Calculated properties

We ran r2SCAN+rVV10 on a Si atom (in a molecule with no bond to the surface; bonded to 3 Cl and Si; one of 2 alike) of intact adsorbed Si2Cl6 on bare Ir(111) (coverage 0.98 per nm²) (remark: at best metastable, as a reacted form is lower) and found that its Si-Cl bond length (min) is 2.03 angstrom, its longest Si–Cl bond is 2.04 angstrom, its bonded Si–Si distance is 2.36 angstrom and its height along the surface normal, measured from the adsorbate-free slab's topmost heavy atom is 4.3 angstrom.